Relaxed structures from a DFT study of Na on Al's site in Ga3AlP4 (P-43m)

They can include metastable forms and reference structures, such as a clean host or a free molecule. Learned potentials proposed many of the starting structures, and made any amorphous part.

A periodic cell (Al5Ga18NaP24, charge -2), relaxed in r2SCAN:
48
Lattice="-5.4595 -5.4595 5.4595 -5.4595 5.4595 5.4595 -5.4595 0 -10.9189" pbc="T T T"
P -6.8 1.334 -6.853
Al -5.441 0.012 -5.489
Ga -8.179 2.696 -5.511
Na -10.916 -5.439 -5.443
Ga -8.178 -2.706 -5.423
P -6.787 -1.322 -4.096
P -9.559 1.364 -4.095
P -9.44 -3.969 -3.977
Ga -10.886 -2.706 -2.719
Ga -5.458 -2.711 -2.718
Ga -13.648 -0.054 -2.723
Ga -8.194 0.011 -2.737
Ga -2.736 0.041 -2.748
Ga -10.967 2.695 -2.707
P -4.079 -1.369 -1.367
P -6.819 1.379 -1.379
P -9.551 4.086 -1.373
P -6.808 -4.077 -1.33
P -9.565 -1.314 -1.332
P -12.3 1.334 -1.323
Ga -8.189 -2.696 -0.002
Al -10.937 0.01 0.04
Al -5.445 0.011 -0.04
Ga -8.192 2.735 -0.004
P -9.568 -4.075 1.328
P -6.816 -1.315 1.329
P -4.078 1.334 1.321
P -12.302 -1.371 1.365
P -9.562 1.379 1.376
P -6.832 4.081 1.367
Ga -10.923 -2.712 2.714
Ga -5.494 -2.708 2.716
Ga -2.735 -0.056 2.722
Ga -13.641 0.042 2.743
Ga -8.188 0.009 2.733
Ga -5.413 2.697 2.703
P -6.927 -3.983 3.978
P -4.013 3.976 4.002
P -4.114 -1.362 4.112
P -9.591 -1.327 4.094
P -6.823 1.364 4.09
Ga -8.197 -2.712 5.415
Al -10.939 0.007 5.489
Al -5.463 -0.005 5.459
Ga -8.205 2.693 5.504
P -6.81 -1.364 6.805
P -9.581 1.333 6.849
P -6.918 3.966 6.919

A periodic cell (Al5Ga18NaP24, atomic moments summing to 1 μB), relaxed in r2SCAN with forces of up to 0.13 eV/Å left:
48
Lattice="-5.4595 -5.4595 5.4595 -5.4595 5.4595 5.4595 -5.4595 0 -10.9189" pbc="T T T"
P -6.833 1.325 -6.839
Ga -8.12 -2.698 -5.497
Al -5.438 -0.001 -5.495
Ga -8.21 2.716 -5.508
Na -10.931 -5.139 -5.44
P -6.783 -1.338 -4.094
P -9.556 1.361 -4.103
P -9.283 -3.858 -3.828
Ga -2.776 -0.074 -2.782
Ga -8.197 -0.003 -2.751
Ga -10.954 -2.7 -2.674
Ga -13.647 -0.07 -2.718
Ga -10.954 2.706 -2.744
Ga -5.461 2.718 -2.739
P -4.092 -1.4 -1.352
P -12.282 1.319 -1.361
P -6.826 1.354 -1.385
P -9.56 4.051 -1.366
P -6.815 -4.093 -1.339
P -9.554 -1.329 -1.335
Ga -8.189 -2.721 -0.003
Al -10.929 0.004 0.04
Al -5.449 0.006 -0.038
Ga -8.19 2.7 -0.003
P -9.564 -4.094 1.333
P -6.824 -1.332 1.333
P -12.287 -1.402 1.352
P -4.096 1.326 1.361
P -9.552 1.356 1.382
P -6.821 4.051 1.361
Ga -5.421 -2.705 2.671
Ga -2.736 -0.064 2.719
Ga -8.18 -0.002 2.746
Ga -10.917 2.72 2.735
Ga -5.422 2.715 2.744
Ga -13.604 -0.074 2.776
P -7.087 -3.868 3.827
P -4.116 -1.381 4.116
P -9.596 -1.337 4.087
P -6.821 1.361 4.098
P -4.074 4.065 4.069
Ga -8.258 -2.698 5.484
Al -10.944 -0.003 5.489
Al -5.462 0.001 5.46
Ga -8.176 2.705 5.5
P -6.808 -1.383 6.8
P -9.55 1.317 6.836
P -6.864 4.044 6.861

A periodic cell (Al5Ga18NaP24, charge +2), relaxed in r2SCAN with forces of up to 0.13 eV/Å left:
48
Lattice="-5.4595 -5.4595 5.4595 -5.4595 5.4595 5.4595 -5.4595 0 -10.9189" pbc="T T T"
P -6.766 -1.311 -9.544
Ga -8.154 -0.04 -8.045
P -6.846 1.417 -6.731
P -9.434 -1.492 -6.582
Al -5.406 0.03 -5.463
Al -10.827 0.018 -5.388
P -10.853 -5.334 -5.292
Ga -8.175 2.822 -5.313
Ga -8.099 -3.013 -5.034
P -6.724 -1.33 -4.057
P -12.278 -1.3 -4.023
P -9.51 1.409 -4.019
Ga -2.831 0.132 -2.814
Ga -5.374 -2.668 -2.692
Ga -8.07 0.063 -2.735
Ga -10.808 2.835 -2.663
Ga -13.6 0.113 -2.598
Ga -11.096 -2.434 -2.402
P -9.447 4.356 -1.509
P -6.731 -4.029 -1.353
P -9.403 -1.306 -1.334
P -4.074 -1.313 -1.304
P -6.774 1.435 -1.329
P -12.195 1.452 -1.295
P -15.044 -1.259 -1.234
Ga -8.175 2.861 -0.077
Ga -8.072 -2.706 0.035
Al -5.458 0.03 0.05
Al -10.808 0.063 0.012
P -9.579 -3.96 1.344
P -12.218 -1.241 1.38
P -3.997 1.305 1.416
P -9.472 1.461 1.366
P -6.798 4.142 1.359
P -6.757 -1.358 1.458
Ga -13.576 0.443 2.425
Ga -8.144 0.05 2.738
Ga -5.356 2.654 2.657
Ga -10.905 -2.624 2.783
Ga -5.377 -2.673 2.873
P -9.471 -1.336 4.143
Na -6.852 4.081 4.083
P -6.758 -4.114 4.199
P -6.766 1.349 4.153
Ga -8.142 -2.716 5.548
Al -10.883 0.02 5.463
Ga -8.271 2.633 5.59
P -9.582 1.353 6.947

A periodic cell (Al5Ga18NaP24, charge +4), relaxed in r2SCAN with forces of up to 0.21 eV/Å left:
48
Lattice="-5.4595 -5.4595 5.4595 -5.4595 5.4595 5.4595 -5.4595 0 -10.9189" pbc="T T T"
P -6.724 -1.264 -9.56
Ga -8.125 0.09 -8.177
P -9.52 -1.293 -6.808
P -6.834 1.426 -6.743
Ga -7.858 -2.398 -5.688
Al -10.864 0.068 -5.396
Al -5.422 0.085 -5.395
P -10.787 -5.309 -5.304
Ga -8.196 2.806 -5.345
P -12.273 -1.293 -4.047
P -6.765 -1.301 -4.011
P -9.503 1.403 -4.042
Ga -2.818 0.105 -2.805
Ga -8.144 0.081 -2.688
Ga -10.813 2.801 -2.734
Ga -13.636 0.081 -2.645
Ga -11.137 -2.398 -2.394
P -12.198 1.419 -1.363
P -6.757 -4.019 -1.294
P -9.458 -1.294 -1.301
P -4.098 -1.329 -1.324
P -6.791 1.411 -1.319
P -9.55 4.146 -1.293
P -15.035 -1.258 -1.246
Al -5.459 0.015 0.041
Ga -8.125 -2.674 0.068
Al -10.837 0.092 0.066
Ga -8.151 2.744 0.051
P -9.557 -3.967 1.378
P -12.222 -1.305 1.385
P -6.779 -1.349 1.448
P -9.489 1.407 1.431
P -4.017 1.362 1.352
P -6.794 4.135 1.375
Ga -5.364 2.657 2.661
Ga -10.884 -2.674 2.818
Ga -5.411 -2.697 2.803
Ga -8.15 0.017 2.776
Ga -10.854 2.746 2.754
Ga -13.348 -0.202 3.047
P -6.785 1.37 4.14
Na -6.837 4.105 4.106
P -6.722 -4.103 4.207
P -9.482 -1.343 4.15
Ga -8.133 -2.698 5.522
Al -10.858 0.011 5.502
Ga -8.272 2.648 5.56
P -9.564 1.368 6.931

A periodic cell (Al5Ga18NaP24, charge -1, atomic moments summing to 0.5 μB), relaxed in r2SCAN:
48
Lattice="-5.4595 -5.4595 5.4595 -5.4595 5.4595 5.4595 -5.4595 0 -10.9189" pbc="T T T"
P -6.806 1.337 -6.866
Al -5.445 0.011 -5.486
Ga -8.183 -2.697 -5.424
Ga -8.134 2.672 -5.436
P -6.793 -1.323 -4.097
P -9.572 1.373 -4.084
P -9.446 -4.005 -4.006
Ga -13.594 0.04 -2.775
Ga -2.749 0.051 -2.751
Ga -10.885 -2.722 -2.738
Ga -5.461 -2.708 -2.718
Ga -8.193 0.009 -2.736
Ga -10.975 2.729 -2.711
P -4.085 -1.352 -1.372
P -6.828 1.385 -1.38
P -9.553 4.093 -1.376
P -6.805 -4.076 -1.331
P -9.564 -1.328 -1.347
P -12.287 1.355 -1.316
Na -16.244 -0.104 -0.115
Ga -8.189 -2.7 -0.004
Al -10.925 0.005 0.031
Al -5.46 0.013 -0.038
Ga -8.202 2.733 -0.007
P -9.573 -4.071 1.325
P -6.827 -1.314 1.334
P -4.074 1.341 1.324
P -12.29 -1.355 1.384
P -9.565 1.381 1.375
P -6.849 4.099 1.357
Ga -10.916 -2.719 2.722
Ga -5.508 -2.704 2.718
Ga -2.74 -0.057 2.718
Ga -8.195 0.012 2.731
Ga -5.497 2.673 2.667
Ga -13.638 0.044 2.757
P -6.896 -4.023 3.992
P -4.119 -1.367 4.11
P -9.579 -1.336 4.095
P -6.841 1.372 4.108
Ga -8.184 -2.73 5.405
Al -10.929 0.003 5.479
Al -5.456 0.006 5.45
Ga -8.214 2.732 5.505
P -6.804 -1.375 6.792
P -9.59 1.356 6.838
P -6.894 4.014 6.888
P -9.298 -1.618 9.291

A periodic cell (Al5Ga18NaP24, charge +1, atomic moments summing to 1.5 μB), relaxed in r2SCAN:
48
Lattice="-5.4595 -5.4595 5.4595 -5.4595 5.4595 5.4595 -5.4595 0 -10.9189" pbc="T T T"
P -9.582 -1.369 -6.794
P -6.813 1.355 -6.845
Ga -8.126 -2.685 -5.491
Al -5.439 0.01 -5.486
Ga -8.181 2.724 -5.47
P -6.779 -1.336 -4.102
P -9.528 1.349 -4.108
P -9.351 -3.916 -3.933
P -12.511 3.819 -3.862
Ga -2.758 -0.027 -2.793
Ga -10.928 -2.69 -2.707
Ga -13.644 -0.005 -2.719
Ga -8.17 -0.006 -2.744
Ga -10.85 2.664 -2.688
P -6.799 -4.075 -1.356
P -4.089 -1.36 -1.378
P -9.537 -1.333 -1.353
P -6.818 1.372 -1.389
P -9.535 4.094 -1.368
P -12.272 1.333 -1.343
Ga -8.176 -2.717 -0.016
Al -10.904 -0.005 0.034
Al -5.457 0.016 -0.037
Ga -8.179 2.716 -0.012
Na -0.19 0.089 0.167
P -9.558 -4.073 1.321
P -6.82 -1.332 1.326
P -4.091 1.357 1.346
P -12.274 -1.38 1.358
P -9.537 1.371 1.366
P -6.821 4.079 1.351
Ga -10.909 -2.736 2.716
Ga -5.423 -2.684 2.672
Ga -8.18 -0.005 2.719
Ga -10.906 2.731 2.717
Ga -5.459 2.728 2.721
Ga -13.595 -0.028 2.753
Ga -2.781 0.015 2.766
P -7.001 -3.904 3.879
P -4.049 4.04 4.049
P -9.576 -1.339 4.073
P -6.815 1.352 4.075
Ga -8.229 2.666 5.403
Ga -8.224 -2.686 5.466
Al -10.936 -0.008 5.458
Al -5.474 0.009 5.474
P -6.827 -1.363 6.822
P -9.568 1.33 6.827

A periodic cell (Al5Ga18NaP24, charge +3, atomic moments summing to 0.4 μB), relaxed in r2SCAN with forces of up to 0.19 eV/Å left:
48
Lattice="-5.4595 -5.4595 5.4595 -5.4595 5.4595 5.4595 -5.4595 0 -10.9189" pbc="T T T"
P -6.735 -1.289 -9.55
Ga -8.127 0.044 -8.139
P -6.827 1.419 -6.751
P -9.485 -1.345 -6.748
Ga -8.024 -2.628 -5.432
Al -10.85 0.053 -5.401
Al -5.426 0.058 -5.417
P -10.791 -5.312 -5.298
Ga -8.176 2.807 -5.343
P -12.263 -1.299 -4.046
P -6.753 -1.303 -4.021
P -9.501 1.404 -4.039
Ga -2.82 0.121 -2.807
Ga -5.394 -2.695 -2.702
Ga -8.118 0.074 -2.697
Ga -10.82 2.799 -2.703
Ga -13.61 0.084 -2.63
Ga -11.08 -2.435 -2.428
P -6.741 -4.015 -1.302
P -9.443 -1.288 -1.303
P -4.087 -1.324 -1.318
P -12.207 1.437 -1.335
P -6.785 1.423 -1.318
P -9.52 4.194 -1.348
P -15.028 -1.262 -1.246
Al -5.454 0.025 0.041
Al -10.846 0.082 0.047
Ga -8.159 2.779 0.018
Ga -8.109 -2.677 0.055
P -9.567 -3.964 1.363
P -12.223 -1.288 1.39
P -6.771 -1.345 1.447
P -4.003 1.348 1.368
P -9.49 1.42 1.409
P -6.795 4.14 1.373
Ga -5.359 2.657 2.656
Ga -10.894 -2.655 2.807
Ga -5.397 -2.68 2.818
Ga -8.148 0.034 2.763
Ga -13.469 0.011 2.856
P -9.477 -1.338 4.144
P -6.778 1.37 4.145
Na -6.826 4.109 4.105
P -6.731 -4.097 4.191
Ga -8.129 -2.7 5.523
Al -10.867 0.011 5.487
Ga -8.268 2.648 5.575
P -9.566 1.359 6.938

A periodic cell (Al5Ga18NaP24, charge +1, atomic moments summing to 1.5 μB), relaxed in r2SCAN:
48
Lattice="-5.4595 -5.4595 5.4595 -5.4595 5.4595 5.4595 -5.4595 0 -10.9189" pbc="T T T"
P -9.374 3.901 -6.999
P -9.571 -1.355 -6.797
P -6.792 1.345 -6.825
Ga -8.143 -2.667 -5.466
Al -5.424 0.007 -5.453
Al -10.92 0.019 -5.447
Ga -8.148 2.69 -5.424
Na -10.875 5.425 -5.413
P -12.271 -1.354 -4.101
P -6.791 -1.323 -4.077
P -9.544 1.359 -4.081
P -9.371 -3.903 -3.912
P -12.466 3.902 -3.905
Ga -10.939 -2.68 -2.683
Ga -5.463 -2.725 -2.724
Ga -13.608 0.029 -2.738
Ga -8.181 0.006 -2.715
Ga -2.746 -0.001 -2.735
Ga -10.887 2.689 -2.681
P -4.099 -1.362 -1.366
P -6.822 1.379 -1.362
P -9.542 4.092 -1.352
P -6.811 -4.069 -1.332
P -9.548 -1.325 -1.331
P -12.279 1.354 -1.321
Ga -8.185 -2.705 0.008
Al -10.908 0.011 0.05
Al -5.461 0.007 -0.022
Ga -8.186 2.725 0.01
P -4.086 1.354 1.344
P -9.552 -4.064 1.356
P -12.279 -1.365 1.381
P -6.825 -1.329 1.354
P -9.547 1.38 1.389
P -6.838 4.1 1.37
Ga -10.913 -2.725 2.741
Ga -5.443 -2.688 2.71
Ga -8.191 0.001 2.743
Ga -5.495 2.697 2.691
Ga -13.61 -0.017 2.774
Ga -2.764 0.025 2.764
P -6.949 -3.944 3.974
P -9.581 -1.33 4.099
P -6.828 1.363 4.099
Ga -8.23 2.697 5.433
Ga -8.224 -2.682 5.475
Al -10.937 0.005 5.48
P -9.575 1.351 6.849

A periodic cell (Al5Ga18NaP24, charge +1, atomic moments summing to 1.5 μB), relaxed in r2SCAN:
48
Lattice="-5.4595 -5.4595 5.4595 -5.4595 5.4595 5.4595 -5.4595 0 -10.9189" pbc="T T T"
P -6.8 1.345 -6.835
Ga -8.164 -2.691 -5.469
Al -5.443 -0.005 -5.466
Ga -8.152 2.691 -5.431
P -6.808 -1.337 -4.091
P -9.555 1.356 -4.094
P -9.436 -3.953 -3.973
Ga -13.618 0.032 -2.758
Ga -2.761 -0.004 -2.76
Ga -10.936 -2.689 -2.707
Ga -5.472 -2.729 -2.735
Ga -8.19 0 -2.731
Ga -10.876 2.69 -2.68
Ga -5.465 2.727 -2.73
P -4.104 -1.367 -1.379
P -6.832 1.371 -1.374
P -9.541 4.096 -1.359
P -6.826 -4.072 -1.349
P -9.557 -1.333 -1.348
P -12.288 1.348 -1.334
Ga -8.199 -2.714 -0.004
Al -10.922 -0.003 0.035
Al -5.473 -0.003 -0.036
Ga -8.196 2.716 -0.001
P -9.571 -4.074 1.341
P -6.84 -1.336 1.342
P -4.104 1.347 1.331
P -12.289 -1.366 1.377
P -9.562 1.373 1.372
P -6.849 4.093 1.357
Ga -5.456 -2.687 2.703
Ga -13.635 -0.001 2.748
Ga -8.203 0 2.726
Ga -5.508 2.694 2.684
Ga -2.782 0.033 2.765
P -3.911 3.896 3.899
P -6.968 -3.945 3.957
P -4.121 -1.361 4.117
P -9.588 -1.337 4.084
P -6.84 1.357 4.09
Ga -8.252 2.678 5.427
Ga -8.231 -2.687 5.464
Al -10.957 -0.007 5.457
Al -5.472 0.014 5.461
Na -5.495 5.352 5.475
P -6.82 -1.362 6.806
P -9.601 1.339 6.834
P -7.052 3.865 7.044

A periodic cell (Al11Ga36NaP48, charge -2), relaxed in r2SCAN:
96
Lattice="5.4595 10.9189 5.4595 5.4595 5.4595 -10.9189 -5.4595 10.9189 -5.4595" pbc="T T T"
Na 0.013 16.35 -16.356
P 1.359 15.007 -12.302
Ga 2.722 13.645 -10.937
Al -0.005 16.361 -10.933
Ga 2.734 19.107 -10.923
P 4.095 9.532 -9.559
P 1.368 12.274 -9.564
P -1.373 15.001 -9.56
P 4.094 14.996 -9.559
P 1.364 17.732 -9.566
P 4.09 20.474 -9.553
Ga 5.504 8.195 -8.174
Ga 2.736 10.898 -8.203
Ga -0.015 13.618 -8.197
Ga 5.473 13.641 -8.184
Ga 2.733 16.366 -8.197
Ga 0 19.09 -8.189
Ga 5.465 19.101 -8.201
Ga 2.721 21.828 -8.177
Ga 5.409 24.541 -8.179
P 4.097 6.809 -6.84
P 1.361 9.541 -6.835
P 6.824 9.585 -6.791
P -1.377 12.268 -6.826
P 4.095 12.27 -6.83
P 1.368 14.983 -6.849
P 6.839 14.999 -6.825
P 4.11 17.723 -6.836
P 1.363 20.45 -6.819
P 6.805 20.49 -6.841
P 4.085 23.163 -6.787
Ga 2.724 8.158 -5.477
Al -0.012 10.902 -5.466
Ga 2.732 13.63 -5.461
Al 0.026 16.361 -5.486
Al 5.476 16.357 -5.462
Ga 2.752 19.088 -5.463
Ga 8.184 19.102 -5.511
Al 5.465 21.817 -5.465
Al 5.433 10.901 -5.436
Ga 8.172 13.616 -5.413
Ga -2.711 13.655 -5.418
Ga 2.712 24.534 -5.449
P 1.357 6.814 -4.094
P -1.382 9.548 -4.104
P 4.072 9.522 -4.093
P 6.781 12.242 -4.08
P 1.355 12.272 -4.098
P -1.328 15.045 -4.098
P 4.103 14.991 -4.099
P 1.382 17.704 -4.139
P 6.843 17.722 -4.108
P 4.135 20.448 -4.121
P -3.991 12.392 -3.995
P 9.439 14.893 -3.989
Ga 5.473 19.073 -2.75
Ga 2.717 5.439 -2.725
Ga -0.017 8.185 -2.74
Ga 2.724 10.907 -2.728
Ga -2.725 10.955 -2.727
Ga -0.002 13.648 -2.727
Ga 5.458 13.628 -2.711
Ga 8.173 16.316 -2.717
Ga -2.713 16.379 -2.715
Ga 2.744 16.369 -2.741
Ga 0.049 19.078 -2.748
Ga 2.743 21.776 -2.747
P 1.467 20.359 -1.478
P 1.362 4.072 -1.367
P -1.366 6.809 -1.369
P 4.092 6.81 -1.367
P 1.362 9.537 -1.369
P 4.085 12.264 -1.352
P 1.368 15.015 -1.372
P -1.357 17.748 -1.36
P 4.132 17.707 -1.377
P -1.34 12.276 -1.342
P 6.798 14.989 -1.326
Ga 2.739 19.083 -0.053
Al -0.001 5.435 -0.003
Ga 2.737 8.182 0.011
Al 0.001 10.905 -0.001
Al 5.459 10.898 0.014
Ga 2.719 13.642 0.003
Al 0.001 16.378 -0.001
Al 5.454 16.36 0.003
P 1.343 12.269 1.34
P 4.079 15.031 1.343
P 1.365 6.807 1.362
P 4.096 9.539 1.376
P 6.814 12.263 1.38
P 1.357 17.751 1.355
Ga 2.732 10.949 2.728
Ga 5.411 13.643 2.72
Ga 2.714 16.377 2.712
P 4.011 12.361 4.007

A periodic cell (Al11Ga36NaP48, atomic moments summing to 1 μB), relaxed in r2SCAN:
96
Lattice="5.4595 10.9189 5.4595 5.4595 5.4595 -10.9189 -5.4595 10.9189 -5.4595" pbc="T T T"
P 4.095 12.274 -12.28
P 1.354 14.997 -12.285
P 4.103 23.211 -12.273
Na 5.443 5.75 -10.92
Ga 2.658 8.23 -10.886
Ga 2.724 13.636 -10.92
Al 5.458 16.349 -10.919
Al 0 16.366 -10.918
Ga 2.731 19.102 -10.907
Al 5.46 21.838 -10.916
P 4.092 9.55 -9.553
P 1.363 12.274 -9.558
P -1.366 15.001 -9.554
P 4.091 14.995 -9.555
P 1.361 17.735 -9.559
P 4.091 20.476 -9.552
Ga 2.722 10.913 -8.183
Ga 0.003 13.635 -8.191
Ga 5.456 13.632 -8.185
Ga 8.129 16.317 -8.247
Ga 2.732 16.37 -8.197
Ga 0 19.1 -8.19
Ga 5.447 19.099 -8.194
Ga 2.72 21.834 -8.181
Ga 8.179 21.852 -8.198
Ga 5.418 24.569 -8.207
Ga 5.426 8.218 -8.127
P 9.29 17.979 -7.082
P 4.08 6.8 -6.82
P 1.365 9.541 -6.825
P 6.834 9.581 -6.793
P -1.358 12.262 -6.836
P 4.089 12.273 -6.821
P 1.372 15.002 -6.837
P 6.818 14.99 -6.815
P 4.097 17.729 -6.831
P 1.361 20.461 -6.822
P 6.793 20.5 -6.846
P 4.086 23.191 -6.814
Ga 2.725 8.172 -5.456
Al 0.002 10.907 -5.457
Ga 2.728 13.641 -5.457
Ga -2.662 13.68 -5.486
Al 0.029 16.38 -5.474
Al 5.458 16.367 -5.462
Ga 2.739 19.098 -5.464
Al 5.446 21.84 -5.461
Ga 2.724 24.552 -5.459
Al 5.438 10.917 -5.435
Ga 8.196 13.642 -5.417
P 1.36 6.813 -4.091
P -1.363 9.537 -4.104
P 4.08 9.539 -4.089
P 1.363 12.274 -4.096
P 6.803 12.267 -4.086
P -1.328 15.042 -4.081
P 4.095 15.003 -4.097
P 1.374 17.732 -4.108
P 6.821 17.718 -4.083
P 4.124 20.452 -4.119
P 9.494 14.984 -4.045
P -3.851 12.507 -3.852
Ga 0.047 2.759 -2.789
Ga 2.738 5.454 -2.734
Ga -0.003 8.176 -2.731
Ga -2.675 10.87 -2.675
Ga 2.723 10.909 -2.725
Ga 0.014 13.641 -2.725
Ga 5.45 13.636 -2.72
Ga 8.17 16.314 -2.712
Ga -2.719 16.392 -2.719
Ga 2.738 16.375 -2.736
Ga 0.044 19.108 -2.711
Ga 5.46 19.092 -2.731
Ga 2.746 21.768 -2.737
P 1.371 4.091 -1.362
P 4.101 6.814 -1.365
P 1.364 9.537 -1.366
P 4.089 12.267 -1.36
P 1.367 15.017 -1.366
P 4.106 17.727 -1.368
P 1.411 20.45 -1.405
P -1.336 12.287 -1.335
P 6.792 14.992 -1.334
Al 0 5.452 0.001
Ga 2.735 8.174 -0.001
Al 5.457 10.906 0.003
Ga 2.724 13.637 -0.011
Al 5.455 16.377 -0.003
Ga 2.716 19.108 -0.042
P 1.334 12.283 1.335
P 4.073 15.025 1.349
P 1.363 6.815 1.363
P 4.104 9.531 1.364
P 6.84 12.254 1.365
P 1.357 17.752 1.356

A periodic cell (Al11Ga36NaP48, charge +2), relaxed in r2SCAN:
96
Lattice="5.4595 10.9189 5.4595 5.4595 5.4595 -10.9189 -5.4595 10.9189 -5.4595" pbc="T T T"
Ga 2.749 10.919 -13.616
Ga 0.074 13.701 -13.637
P 1.431 15.19 -12.438
P 4.111 12.281 -12.265
P 4.095 23.159 -12.271
Ga 2.714 13.727 -11.005
Ga 2.717 8.155 -10.873
Al 0 10.934 -10.9
Ga -2.711 13.658 -10.901
Al 0.05 16.354 -10.921
Ga 2.763 19.085 -10.893
Al 5.485 21.833 -10.884
P 5.492 5.55 -10.82
P 4.091 9.559 -9.568
P 1.361 12.327 -9.579
P 6.824 12.282 -9.55
P 4.074 15.023 -9.57
P 6.743 17.821 -9.627
P -1.35 15.015 -9.544
P 1.366 17.749 -9.548
P 4.091 20.49 -9.538
P 6.841 23.207 -9.53
Ga 8.036 16.452 -8.331
Ga 2.718 5.488 -8.197
Ga -0.009 8.206 -8.158
Ga 2.706 10.956 -8.187
Ga -0.009 13.649 -8.164
Ga 5.416 13.628 -8.22
Ga 2.724 16.377 -8.186
Ga 0.004 19.097 -8.174
Ga 5.442 19.138 -8.16
Ga -2.728 10.975 -8.138
Ga 2.761 21.831 -8.14
Ga 5.26 8.398 -7.954
Na 9.481 14.954 -6.883
P 4.091 6.791 -6.791
P 1.392 9.544 -6.822
P 6.87 9.563 -6.8
P -1.353 12.278 -6.762
P 4.09 12.28 -6.814
P 1.374 15.005 -6.818
P 6.767 14.998 -6.841
P 4.096 17.746 -6.824
P 9.565 17.675 -6.797
P 1.372 20.472 -6.808
P 6.842 20.462 -6.795
P 4.124 23.25 -6.832
Al 0.037 10.897 -5.46
Al 5.432 10.9 -5.455
Al -0.015 16.333 -5.467
Al 5.434 16.372 -5.453
Ga 2.759 19.127 -5.462
Al 0.011 5.462 -5.418
Ga -2.723 8.225 -5.387
Ga 2.71 8.178 -5.405
Ga 8.042 13.509 -5.382
Ga 2.729 13.647 -5.441
Ga -2.703 13.339 -5.088
P 9.571 15.041 -4.153
P 4.096 9.546 -4.075
P -1.368 9.614 -4.082
P 1.369 12.292 -4.081
P -1.338 14.99 -4.052
P 4.101 15.009 -4.073
P 1.441 17.675 -4.143
P 6.788 17.738 -4.08
P 4.074 20.496 -4.053
P 1.378 6.782 -4.033
P 6.756 12.219 -4.002
Ga -2.738 11.308 -3.038
Ga -2.716 16.371 -2.759
Ga 0.076 18.975 -2.849
Ga 0.08 2.729 -2.653
Ga -0.018 8.204 -2.725
Ga 2.728 10.926 -2.723
Ga 0.055 13.68 -2.678
Ga 5.437 13.665 -2.677
Ga 2.776 16.376 -2.686
Ga 2.732 5.37 -2.642
P 4.1 6.803 -1.354
P 1.363 9.556 -1.37
P -1.349 12.317 -1.379
P 6.842 15.028 -1.36
P 4.093 12.28 -1.337
P 1.41 15.041 -1.328
P 4.092 17.776 -1.32
P 1.29 20.528 -1.295
P 1.448 3.93 -1.17
Al 0.044 5.435 -0.009
Ga 2.713 8.164 -0.028
Al -0.035 10.903 -0.04
Al 5.478 10.927 0.009
Ga 2.774 13.678 0.021
P 4.083 9.542 1.324
P 6.834 12.293 1.379
P 4.13 14.994 1.434

A periodic cell (Al11Ga36NaP48, charge +4), relaxed in r2SCAN:
96
Lattice="5.4595 10.9189 5.4595 5.4595 5.4595 -10.9189 -5.4595 10.9189 -5.4595" pbc="T T T"
P 0.103 16.487 -16.272
P 1.34 15 -12.266
Ga 2.717 8.166 -10.879
Ga 2.751 13.624 -10.895
Al 0.019 16.399 -10.886
Ga 2.721 19.096 -10.868
P 4.075 9.581 -9.575
P 1.358 12.28 -9.564
P -1.363 15.024 -9.566
P 4.083 15.024 -9.552
P 4.089 20.481 -9.551
P 1.362 17.751 -9.53
Ga 2.721 5.506 -8.216
Ga -0.022 8.211 -8.175
Ga -2.758 10.966 -8.196
Ga 2.7 10.952 -8.162
Ga 5.432 13.644 -8.199
Ga 0.033 13.679 -8.22
Ga 2.732 16.386 -8.177
Ga 5.439 19.135 -8.166
Ga 2.751 21.822 -8.159
Ga 5.499 24.553 -8.217
Ga 5.184 8.465 -7.913
Na 9.511 14.982 -6.864
P 4.076 6.807 -6.795
P 1.354 9.562 -6.823
P 6.862 9.567 -6.806
P -1.334 12.266 -6.843
P 4.09 12.292 -6.82
P 1.372 15.014 -6.825
P 6.783 15.014 -6.83
P 9.607 17.694 -6.769
P 4.101 17.75 -6.826
P 1.371 20.478 -6.818
P 6.845 20.458 -6.813
P 4.111 23.228 -6.842
Ga -2.452 13.926 -5.736
Ga 2.743 2.751 -5.48
Al 5.435 10.925 -5.45
Ga 2.739 13.663 -5.454
Al 0.011 16.384 -5.484
Al 5.442 16.389 -5.453
Ga 2.759 19.132 -5.481
Al 5.457 21.834 -5.461
Ga -2.756 8.176 -5.42
Ga 2.7 8.219 -5.427
Al 0.035 10.938 -5.441
Ga 8.056 13.525 -5.394
P 9.616 15.075 -4.152
P 1.355 6.822 -4.101
P -1.346 9.541 -4.117
P 4.096 9.556 -4.089
P 1.39 12.288 -4.097
P -1.347 15.027 -4.057
P 4.104 15.018 -4.09
P 1.447 17.697 -4.145
P 6.794 17.758 -4.086
P 4.067 20.497 -4.072
P 6.773 12.237 -4.013
Ga 0.066 18.987 -2.861
Ga 2.756 5.494 -2.76
Ga 0.038 2.705 -2.74
Ga -2.718 5.441 -2.718
Ga 0.025 8.165 -2.705
Ga 5.463 8.204 -2.72
Ga 2.745 10.926 -2.726
Ga 0.052 13.636 -2.741
Ga 5.438 13.673 -2.7
Ga 2.76 16.361 -2.71
Ga -2.443 10.648 -2.442
P 1.344 4.122 -1.384
P -1.365 6.819 -1.366
P 4.1 6.831 -1.367
P 1.368 9.566 -1.376
P 4.096 12.29 -1.358
P 1.367 15.023 -1.37
P 6.846 15.037 -1.39
P -1.369 17.711 -1.369
P 4.077 17.767 -1.351
P -1.342 12.33 -1.345
P 1.308 20.535 -1.303
Al 0.013 5.494 0.013
Ga 2.719 8.185 -0.028
Al 0.008 10.899 0.008
Al 5.467 10.927 -0.017
Ga 2.753 13.676 -0.022
Al 0.001 16.357 0.003
Al 5.457 16.376 -0.001
P 4.088 9.553 1.324
P 6.832 12.299 1.334
P 1.311 12.372 1.309
P 1.362 6.85 1.361
P 4.107 14.997 1.385
P 1.369 17.715 1.366
Ga 2.596 10.987 2.596
Ga 2.703 5.486 2.704
